Calculated properties

Q: What does r²SCAN give for GaHfN [#156]?
A: The volume is 13.9 Å³/atom.

Q: What does GGA-PBEsol give for the (112) surface of Co2NbSn [I4/mmm]?
A: The work function is 4.46 eV.